Compound & Case & Theory & Remark & Result \\
\hline
amorphous InGaZnO4 (cooled at 3 K/ps) & Zn atom (bonded to 3 O and 1 H; to 4 O without the defect; 1.88 Å from the defect) at an O vacancy holding one H (charge -1; as H on metal; the missing O was bonded to 1 Ga and 2 Zn; nearest metals Ga at 1.8 Å, Zn at 2.0 Å, Zn at 2.7 Å, Ga at 3.0 Å and Ga at 3.3 Å) & r²SCAN & such values missed their lab check; a learned potential made the glass; metals trap two of the electrons, and in HSE06 such forms are almost never as stable as charge +1; includes a lasting rearrangement of the glass & QCC C_Q for Zn-67 37.6 MHz; quadrupolar asymmetry parameter η_Q 0.74 \\
amorphous In-Ga-Zn-O (In:Ga:Zn = 2:1:1) & Zn atom (bonded to 3 O and 1 H; to 4 O without the defect; 1.94 Å from the defect) at an O vacancy holding two H (charge 0; as two H on metals; the missing O was bonded to 3 In and 1 Zn; nearest metals In at 2.0 Å, In at 2.2 Å, In at 2.3 Å, Zn at 3.1 Å and Ga at 3.6 Å) & HSE06 on r2SCAN geometries & such values missed their lab check; a learned potential made the glass; the sign means little, as η is near 1 & QCC C_Q for Zn-67 -45.0 MHz \\
amorphous In-Ga-Zn oxide (In:Ga:Zn = 1:3:6) & Zn atom (bonded to 4 O; 3.89 Å from the defect) at an O vacancy (charge +2; the missing O was bonded to 1 In, 1 Ga and 1 Zn; nearest metals Ga at 2.3 Å, Zn at 2.4 Å, In at 2.5 Å, Ga at 2.7 Å and Zn at 3.2 Å) & LAK on r2SCAN geometries & such values missed their lab check; a learned potential made the glass & QCC C_Q for Zn-67 13.3 MHz \\
Ga-Zn-O in the amorphous phase (Ga:Zn at. ratio 1:1) & Zn atom (bonded to 4 O at 1.92 to 2.02 Å), defect-free, melt-quenched sample 2 & LAK on r2SCAN geometries & such values missed their lab check; a learned potential made the glass & QCC C_Q for Zn-67 -12.3 MHz \\